HSE06 gives the O(1s) photoemission peak of beta-lead dioxide (P42/mnm) a binding energy from the Fermi level of 525.84 eV.
HSE06 gives the N(1s) photoemission peak of Ga4As3N (P-43m) a binding energy from the Fermi level of 396.21 eV.